Simulation summary

crystal  case  theory  remark  first-neighbour distance of the Sn atom [angstrom]
one extra Sn atom in porous carbon-doped silicon oxide (SiCOH) with two methyl groups for each three Si  charge 0, mean over cells' lowest sites  r2SCAN meta-GGA  this method missed its lab check; the glass is a bond-switching model  1.78